| Crystal | Case | Functional | Remark | Result |
|---|---|---|---|---|
| the gas-phase protolysis Ti(NH2)Br3 + NH3 → Ti(NH2)2Br2 + HBr | - | ωB97M-V//ωB97X-D3(BJ) | this method missed its lab check on transition metals' reaction enthalpies | reaction enthalpy at 298 K 59.9 kJ/mol; Gibbs energy of reaction at 100 °C and 1 bar 64.3 kJ/mol; Gibbs energy of reaction at 200 °C and 1 bar 64.6 kJ/mol; Gibbs energy of reaction at 300 °C and 1 bar 64.6 kJ/mol; Gibbs energy of reaction at 400 °C and 1 bar 64.4 kJ/mol |
| the gas-phase ligand exchange GaHF2 + AlH3 → GaH2F + AlH2F | - | PBE0-D3(BJ)//ωB97X-D3(BJ) | not checked against measurements | reaction enthalpy at 298 K -98.2 kJ/mol |
| reaction MoO2F2(g) + Si2Cl6(g) → MoO2(SiCl3)F(g) + SiCl3F(g) | - | ωB97M-V//ωB97X-D3(BJ) | not checked against measurements; a species has a lower, rearranged form | reaction enthalpy at 298 K -30.6 kJ/mol; Gibbs energy of reaction at 100 °C and 1 bar -37.3 kJ/mol; Gibbs energy of reaction at 200 °C and 1 bar -39.1 kJ/mol; Gibbs energy of reaction at 300 °C and 1 bar -40.9 kJ/mol; Gibbs energy of reaction at 400 °C and 1 bar -42.7 kJ/mol |
| protolytic elimination of CH4 from Pt(CH3)2(CO)2 + N2H4 to form Pt(NH2NH)(CH3)(CO)2 in the gas phase | - | ωB97M-V//ωB97X-D3(BJ) | this method missed its lab check on transition metals' reaction enthalpies | reaction enthalpy at 298 K -21.1 kJ/mol; Gibbs energy of reaction at 100 °C and 1 bar -10.9 kJ/mol; Gibbs energy of reaction at 200 °C and 1 bar -8.2 kJ/mol; Gibbs energy of reaction at 300 °C and 1 bar -5.5 kJ/mol; Gibbs energy of reaction at 400 °C and 1 bar -2.8 kJ/mol |
| protolytic elimination of HF from SiF4 + (CH3)3CNH2 to form SiF3NHC(CH3)3 in the gas phase | - | ωB97M-V//ωB97X-D3(BJ) | - | reaction enthalpy at 298 K 59.3 kJ/mol; Gibbs energy of reaction at 100 °C and 1 bar 62.8 kJ/mol; Gibbs energy of reaction at 200 °C and 1 bar 64.1 kJ/mol; Gibbs energy of reaction at 300 °C and 1 bar 65.4 kJ/mol; Gibbs energy of reaction at 400 °C and 1 bar 66.6 kJ/mol |
| gas-phase abstraction Si(CH3)3(N(CH3)2) + Cl → Si(CH2)(CH3)2(N(CH3)2) + HCl | - | PBE0-D3(BJ)//ωB97X-D3(BJ) | - | reaction enthalpy at 298 K -12.8 kJ/mol |
| gas-phase silylation Sc(Me-amd)3 + SiH4 → Sc(Me-amd)2(SiH3) + HMe-amd | HMe-amd: N,N'-dimethylacetamidine, Me-amd: N,N'-dimethylacetamidinate | PBE0-D3(BJ)//ωB97X-D3(BJ) | not checked against measurements | reaction enthalpy at 298 K 157.5 kJ/mol |
| the gas-phase ligand exchange ZrF4 + GeH4 → ZrHF3 + GeH3F | - | ωB97M-V//ωB97X-D3(BJ) | not checked against measurements | reaction enthalpy at 298 K 163.7 kJ/mol; Gibbs energy of reaction at 100 °C and 1 bar 154.3 kJ/mol; Gibbs energy of reaction at 200 °C and 1 bar 151.8 kJ/mol; Gibbs energy of reaction at 300 °C and 1 bar 149.2 kJ/mol; Gibbs energy of reaction at 400 °C and 1 bar 146.6 kJ/mol |
| gas-phase HI activation by Ru(CH2CHCH2)2 through oxidative addition to yield RuH(CH2CHCH2)2I | - | PBE0-D3(BJ)//ωB97X-D3(BJ) | the same calculation in ωB97M-V missed its lab check on transition metals' reaction enthalpies; a species has a lower, rearranged form | reaction enthalpy at 298 K -172.2 kJ/mol |
| gas-phase ligand-exchange reaction MoOF4 + Zn(C2H5)2 → MoO(C2H5)F3 + Zn(C2H5)F | - | PBE0-D3(BJ)//ωB97X-D3(BJ) | not checked against measurements | reaction enthalpy at 298 K -12.0 kJ/mol |
| gas-phase ligand-exchange reaction TaBr5 + SiH(CH3)3 → TaHBr4 + SiBr(CH3)3 | - | CCSD(T)//ωB97X-D3(BJ) | not checked against measurements | reaction enthalpy at 298 K 4.6 kJ/mol |
| the gas-phase addition W((CH3)3CN)2(N(CH3)2)2 + H2O → W((CH3)3CNH)((CH3)3CN)(N(CH3)2)2(OH) | - | r²SCAN-D4//ωB97X-D3(BJ) | not checked against measurements | reaction enthalpy at 298 K -53.4 kJ/mol |
| gas-phase ligand exchange Rh(acac)(cod) + SiH(CH3)3 → RhH(cod) + Si(CH3)3(OC(CH3)(CHC(CH3)(O))) | acac: acetylacetonate, cod: 1,5-cyclooctadiene | PBE0-D3(BJ)//ωB97X-D3(BJ) | not checked against measurements | reaction enthalpy at 298 K 127.2 kJ/mol |
| gas-phase protolysis Rh(EtCp)(chd) + N2H4 → Rh(NH2NH)(chd) + EtCpH | EtCpH: 1-ethylcyclopentadiene, chd: 1,3-cyclohexadiene | r²SCAN-D4//ωB97X-D3(BJ) | the same calculation in ωB97M-V missed its lab check on transition metals' reaction enthalpies | reaction enthalpy at 298 K 133.2 kJ/mol |
| protolytic elimination of HCl from MoHCl4 + H2 to form MoH2Cl3 in the gas phase | - | PW6B95-D3(BJ)//ωB97X-D3(BJ) | the same calculation in ωB97M-V missed its lab check on transition metals' reaction enthalpies | reaction enthalpy at 298 K 44.4 kJ/mol |
| gas-phase ligand-exchange reaction MoOF4 + BCl3 → MoOClF3 + BCl2F | - | PW6B95-D3(BJ)//ωB97X-D3(BJ) | not checked against measurements | reaction enthalpy at 298 K -46.2 kJ/mol |